Calculated properties

## Si2H6 adsorbed on Si-terminated tetragonal MoSi2(112) precovered with 5.6 I per nm², 1.24 nm² cell
r²SCAN+rVV10//rev-vdW-DF2 results
remark: the same calculation in rev-vdW-DF2 missed its lab check on clean surfaces; the surface itself rearranges; the search may have missed a lower arrangement of the layer
adsorption energy, with more negative values meaning stronger binding: -0.37 eV
change in adsorption energy relative to the clean surface (positive = weaker binding): 0.01 eV

## alpha-Al2O3 in R-3c, Ca on Al's site next to F on O's site, charge +1, spin 1/2, about C1 symmetry, nucleus: Ca with 5 O at 2.07 to 2.30 Å and 1 F at 2.10 Å, part of the defect, 4.06 Å from the atom with the most spin
DD-PBE0 on HSE06 geometries results
∫(ρ↑ − ρ↓) dV over the atom's Voronoi cell: 0.013 electrons

## 4H-SiC in P63mc, S on C's site next to interstitial C, on the quasi-cubic site of C, net spin 1 μB at charge +3 and 0 μB at charge +2, in a metastable form at charge +2
HSE06 results
remark: the pair isn't bound at some charges; such barriers missed their lab check, and real ones can be far lower
classical barrier for hole capture at charge state +2 (configuration-coordinate diagram): 0.01 eV
Marcus activation energy for hole capture by the defect in charge state +2: 0.00 eV

## bare Cu(100), ordered monolayer of the alcohol C8H18O (R-OH → RO* + ½ H2, R = octyl), 5.26 molecules per nm², 2 per cell
rev-vdW-DF2 results
remark: not checked against measurements
SAM formation energy per molecule vs the unfunctionalized surface and gas-phase precursor (negative if exothermic): -1.03 eV
grafting energy per unit area from the vapour onto the ungrafted surface (negative = favourable): -5.4 eV/nm²
WF of the uncoated surface: 4.81 eV

## dissociation of adsorbed HCOOH into adsorbed CHOH and O on I-precovered Mo(110) (5.3 I atoms per nm²), slab cell with a surface area of 1.12 nm²
harmonic transition-state theory on RPBE//rev-vdW-DF2 results
remark: any barrier to entering the layer is left out
log10(reaction probability per collision from the gas) at 300 °C, site blocking by the layer ignored: -9.4

## polar orthorhombic HfO2 (space group 29) with a cation-site Sn fraction of 6.25%, Hf30Sn2O64 SQS (one configuration), (001) film, in-plane strain 0% biaxial, single domain, long axis labelled 1, polarization axis labelled 3 with its sense taken from the fluorite parent
LDA results
remark: not checked against measurements
out-of-plane d33,f of a substrate-clamped film: -4.01 pm/V

## interstitial C near the interface of nitrided SiO2 on 4H-SiC(11-20), 0.9 Å into the 4H-SiC from interface 2, bonded to 1 C + 2 Si at charge +2, bonded to 4 Si at charge -2
HISS results
remark: one site in one model; the defect moves or rebonds away from this site; the same calculation in HSE06 missed its lab check
defect level (+1/0) above E_V of 4H-SiC: 1.38 eV

## near-interface O vacancy at SiO2 on fully relaxed Si0.25Ge0.75(001), 5.4 Å into the amorphous SiO2 from interface 1, total charge 0, reaction: Si-Si + H2 → Si-H + H-Si
RPBE results
remark: one path at one site in one model; may include a change elsewhere in the stack; not checked against measurements
energy of the initial state with respect to the neutral site plus free H2: 0.49 eV
apparent reaction barrier measured from the isolated neutral site and gaseous H2: 2.60 eV
final-state energy, E_FS, with the bare neutral site and H2 in the gas phase as the energy zero: -0.39 eV

## bilayer of WSiGeN4 (N-Si-N-W-N-Ge-N from the bottom) on WSiGeN4 (N-Ge-N-W-N-Si-N from the bottom) sliding from AbBcBbA BcCaCcB to AbBcBbA CaAbAaC stacking, sites labeled bottom to top, uppercase for anions and lowercase for cations
LDA results
remark: the same calculation in r2SCAN+rVV10 missed its lab check
width of a shear domain wall in the Frenkel–Kontorova model: 7.21 nm

## added In atom in a-Ni55W45, initially placed in the largest voids and relaxed, averaged over sites
PBEsol on r²SCAN geometries results
remark: the same calculation in r2SCAN missed its lab check; a learned potential made the glass; other atoms move most in some hops; some hops end in hardly any well; single hops understate the barrier to diffusion
migration barrier of the lowest-energy single hop, relative to its starting site: 2.29 eV

## MoO2Br adsorbate on Si-terminated Mo3Si(110) bearing 11.8 O atoms nm⁻², slab cell with a surface area of 1.35 nm²
RPBE//rev-vdW-DF2 results
remark: the same calculation in rev-vdW-DF2 missed its lab check on clean surfaces; the surface itself rearranges; the layer rearranges into a higher form than its reference, and a lower one may exist; the layer has a lower arrangement that the search missed; the clean surface was searched harder than the layer
change in adsorption energy relative to the clean surface (positive = weaker binding): 0.91 eV

## α-cristobalite SiO2(101) surface with 4.9 single silanol groups per nm², band of the bend of OH bonded to Si (mixed with the motion of the slab's own bonds; the lower in wavenumber of 2 such; 2 modes per cell) at the reacting site after the step O-SiMe3* + ZrCl4 → O-ZrCl3* + SiMe3Cl (earlier: SiMe3(NMe2) binds at O-H and loses NMe2 as HNMe2), 1.6 nm² per periodic cell
r²SCAN+rVV10 results
remark: such values missed their lab check in r2SCAN+rVV10; the product may have lower forms; less sure, as it couples to atoms that were held
intensity-weighted average harmonic wavenumber: 863 cm⁻¹

## layered hexagonal (held flat) AlN with Zn on 4.17% of the cation sites and Sn on 4.17% of the cation sites, stress-free, one quasi-random Al44Zn2Sn2N48 cell
r²SCAN+rVV10 results
remark: not checked against measurements
lattice constant a: 3.308 angstrom
cell length c: 4.205 angstrom

## RuAl in Pm-3m, C-H pair (interstitial C and interstitial H), CsCl type structure, 108-site supercell, 2.37 Å apart, sharing 2 host neighbours, C beside 2 Al and 4 Ru, H beside 2 Ru and 2 Al
r2SCAN results
relaxation volume change ΔV_rel on pairing: 0.0 Å^3
largest displacement among the host lattice atoms: 0.45 angstrom
net Bader charge of carbon: -1.51 e
closest C-Al contact: 1.93 angstrom
net Bader charge of hydrogen: -0.45 e
closest H-Ru contact: 1.64 angstrom

## orthorhombic Si2N2O in Cmc2_1, P_Si-B_Si pair, charge +1, spin 1/2, about C1 symmetry, nucleus: Si with 1 O at 1.61 Å and 3 N at 1.70 to 1.82 Å, 1.82 Å from the atom with the most spin
PBEsol on HSE06 geometries results
remark: not fully relaxed
∫(ρ↑ − ρ↓) dV over the atom's Voronoi cell: -0.003 electrons

## ordered Hf0.5Zr0.5O2 in Pc, N_O-N_O pair, polar orthorhombic phase, Hf and Zr in alternate (001) planes, charge -1, spin 1/2, on the O site with 2 Hf and 1 Zr at a mean 2.11 Å and the O site with 2 Hf and 2 Zr at a mean 2.19 Å, about C1 symmetry, nucleus: Zr with 5 O at 2.06 to 2.29 Å and 2 N at 2.09 to 2.21 Å, 2.21 Å from the atom with the most spin
PBEsol on HSE06 geometries results
remark: this charge is never the stable one
∫(ρ↑ − ρ↓) dV over the atom's Voronoi cell: -0.013 electrons

## SiH2Cl2* dissociation into SiHCl2* and H* on Si-terminated CoSi2(111) with 5.4 preadsorbed Co atoms per nm², slab cell with a surface area of 1.12 nm²
rev-vdW-DF2 results
remark: this method missed its lab check on clean surfaces' barriers
activation barrier for the back reaction starting from separately adsorbed products: 0.12 eV
E_TS − E(gas-phase reactant): -2.40 eV

## Ge-doped SrZrO3 perovskite (1 Ge replacing Zr per 8 f.u.), unstressed P-1 structure
DD-PBE0 on r²SCAN+rVV10 geometries results
remark: not checked against measurements
calculated energy band gap: 5.81 eV

## tetragonal P4mm BaTiO3(001) ferroelectric capacitor with Pt(001) electrodes under short-circuit boundary conditions, 17 cation planes thick, ending in TiO2, fcc Pt strained to fit the film, abrupt single-domain model, with Hf in place of all the outermost cations at its top interface, polarized toward the top interface, reached by spontaneous reversal from the opposite polarity
LDA on r²SCAN+rVV10 geometries results
remark: the same calculation in HSE06 missed its lab check; a band edge may be pinned at the Fermi level
Φ_n (P pointing away from the interface): 0.25 eV
electron Schottky barrier height with polarization pointing toward the interface: 0.32 eV
hole barrier height for polarization directed away from the interface: 1.53 eV
E_F − E_V at the interface that the polarisation points towards: 1.46 eV

## amorphous indium gallium zinc oxide with an atomic ratio of In:Ga:Zn = 2:3:1, O atom (neighbours Ga at 1.90 Å (which has 5 O), Ga at 2.01 Å (5 O), In at 2.17 Å (6 O), Ga at 2.19 Å (5 O); 2.4 Å from the defect) at an O vacancy (charge +2; the missing O was bonded to 1 In and 2 Ga; nearest metals In at 2.1 Å, Ga at 2.3 Å, Ga at 2.5 Å, Ga at 2.6 Å and Ga at 3.5 Å)
LAK with a full core hole on r²SCAN geometries results
remark: such values missed their lab check; a learned potential made the glass
ΔE_onset (O K-edge XAS, relative to the same atom without the defect): -0.35 eV
shift of the intensity-weighted mean energy of the O K-edge absorption vs. the same atom with the defect absent: 0.14 eV

## beta-Si3N4 in P6_3/m, P_N, N Wyckoff site 6h, neutral charge state, P displaced from the site on relaxation
PBEsol (partly with r²SCAN force constants) + T-matrix results
remark: not checked against measurements; this method makes the pure crystal's conductivity far too high
lowest-lying phonon scattering resonance frequency, phase-shift derived, sharp or broad: 4.7 THz

## AlN (P63mc) with Sn on 1.39% of the Al sites (6.7×10²⁰ cm⁻³), periodic array of neutral dopants, at the undoped r2SCAN lattice, no spin-orbit coupling
TASK on r²SCAN geometries results
remark: not checked against measurements; one dopant per cell can't show mixed charge states
no. of free carriers per dopant (host conduction or valence band): 0.00

## CaO in the rock-salt structure with Sr occupying 1 of the 16 Ca sites in the cell, stress-free, space group Im-3m
PBEsol results
remark: not checked against measurements
lowest non-acoustic phonon frequency at the gamma point (32-atom cell, LO-TO splitting omitted): 147 cm⁻¹
max. optical phonon freq. at Γ (32-atom cell, no NAC): 491 cm⁻¹

## the gas-phase ligand exchange B(CH3)3 + SiH3N(CH3)2 → B(CH3)2(N(CH3)2) + SiH3CH3
ωB97X-D3(BJ) results
ΔS_rxn at 298 K and 1 bar: -19.4 J/(mol K)
reaction zero-point energy change ΔE_ZPE: 5.9 kJ mol⁻¹